Simulation summary

HSE06 on r²SCAN geometries run on amorphous InGaZnO4, O atom (bonded to 2 In and 1 Zn; 3.76 Å from the defect) at an O vacancy (charge 0; the missing O was bonded to 3 In and 1 Zn; nearest metals In at 1.5 Å, In at 2.0 Å, In at 2.4 Å, Zn at 2.5 Å and Zn at 3.1 Å) (remark: such values missed their lab check; a learned potential made the glass) finished: nuclear quadrupole coupling constant C_Q of ¹⁷O = 5.03 MHz
PBE0-D3(BJ)/SMD//B3LYP-D4 with no outer waters run on aqueous conversion of [Ru(NO3)(OH)(H2O)4] (octahedral, singlet, ligand bound by 1 O) to [Ru(NO3)(OH)(H2O)3] (octahedral, singlet, ligand bound by 2 O), balanced by liquid water; ligand, in any protonation state: nitrate (remark: not checked against measurements) finished: Gibbs energy change under standard-state conditions at 25 °C = 6.9 kJ mol⁻¹
PBEsol on HSE06 geometries run on diamond cubic Si [Fd-3m], interstitial Si, charge -1, spin 1/2, about C2v symmetry, nucleus: Si with 4 Si at 2.35 to 2.37 Å, 2.95 Å from the atom with the most spin, mean of 4 alike (remark: probably depends on the cell's size; sensitive to the k-mesh) finished: net unpaired spin inside the atomic Voronoi polyhedron = 0.025 electrons
r²SCAN+rVV10 run on hydroxylated m-ZrO2(-111) with 4.5 bridging OH/nm², reaction butanal → butanal* (bound by its C and its O), 1.33 nm² supercell (remark: this method missed its lab check on barriers) finished: energy of the transition state with respect to the separated reactants = -1.15 eV
GGA-PBEsol run on Ag(111) under 1.5% of biaxial compression finished: electron work function = 4.66 eV
ωB97M-V//ωB97X-D3(BJ) run on gas-phase dissociation Y(OMe)2 → Y(OMe) + OCH3 (remark: not checked against measurements) finished: bond dissociation energy at 0 K = 4.27 eV
RPBE run on oxygen vacancy (V_O) in the vicinity of the Al2O3/GaN(0001) interface, 1.1 Å into the amorphous Al2O3 from interface 2, the N face, (000-1), of GaN against Al2O3, total charge 0, reaction: among the atoms of the O vacancy + H2, a step that breaks O-Al, Al-O, Al-Al, Al-H and O-H and forms Al-O, Al-H, Al-H, Al-O, Al-H, Al-O and Al-H (remark: one path at one site in one model; a more direct path may be much lower; the start differs between HSE06 and r2SCAN; not checked against measurements) finished: activation barrier in the forward direction = 0.31 eV
optB88-vdW//rev-vdW-DF2 run on the reaction Mo(PhEt)2(g) + 1/4 (CH3)3CNH2(g) → Mo(s) + 11/2 CH3CCH(g) + 1/4 CH3CN(g), PhEt: ethylbenzene (remark: this method missed its lab check, putting depositions too far uphill) finished: electronic contribution to the reaction energy = 10.14 eV, Gibbs reaction energy at 200 °C, all gases at 1 bar each = 5.41 eV, Gibbs reaction energy at 300 °C, all gases at 1 bar each = 4.53 eV, Gibbs reaction energy at 400 °C, all gases at 1 bar each = 3.66 eV
r²SCAN + Boltzmann transport with a constant mean free path run on LuPdGa2 [Cmcm], r2SCAN structure, axes a < c < b (remark: this method missed its lab check) finished: ordinary Hall coefficient R0 at 295 K in a weak field parallel to a (negative for electron-like carriers) = 3.23 ×10⁻¹⁰ m³/C, low-field ordinary Hall constant at 295 K for a field applied along the b direction (positive if hole-like) = 5.75 ×10⁻¹⁰ m³/C, initial slope dρ_H/dB of the ordinary Hall resistivity at 295 K for B ∥ c (negative if electron-like) = 3.29 ×10⁻¹⁰ m³/C, direction-averaged ordinary low-field Hall coefficient RH at 295 K (negative for electrons) = 4.09 ×10⁻¹⁰ m³/C
r²SCAN+rVV10 run on Hf(NEtMe)4 adsorbed on hydroxylated α-Al2O3(0001), with 15.3 bridging OH per nm², molecularly adsorbed at 0.73 per nm² finished: Bader charge on the adsorbate (net, positive for electron loss) = 0.04 e, VL shift upon adsorption = -0.19 eV
HSE06 on r²SCAN geometries run on amorphous In-Zn mixed oxide with a molar In-to-Zn ratio of 1:2, O atom (neighbours Zn at 2.03 Å (which has 5 O), In at 2.09 Å (3 O), In at 2.11 Å (5 O), Zn at 2.14 Å (4 O); 2.93 Å from the defect) at an O vacancy (charge 0; the missing O was bonded to 3 In and 1 Zn; nearest metals In at 1.2 Å, Zn at 2.1 Å, In at 2.3 Å, In at 3.1 Å and In at 3.2 Å) (remark: such values missed their lab check; a learned potential made the glass; the structure isn't a minimum in HSE06; the sign means little, as η is near 1) finished: nuclear quadrupole coupling constant C_Q of ¹⁷O = 2.91 MHz, η (EFG) = 0.86
RPBE//r²SCAN+rVV10 run on AlOF (amorphous), reaction Al* + 3 F* + 3 SiI4(g) → Al vacancy + AlI3(g) + 3 SiFI3(g) at a top Al atom (originally bonded to 4 F and 2 O), on a reconstructed surface, cell area 1.39 nm² (remark: r2SCAN+rVV10 missed its lab check on which materials etch; one site of one small amorphous model) finished: ΔE_rxn per atom removed (overall reaction) = 2.42 eV